Simulation summary

We ran WC on Sn3Pt2PdSc3 in P-62m, #189 (remark: doubtful: the cell and its end members may not have kept one structure) and found that its mixing enthalpy with respect to P-62m ScPtSn and P-62m ScPdSn is -7.484 meV/atom.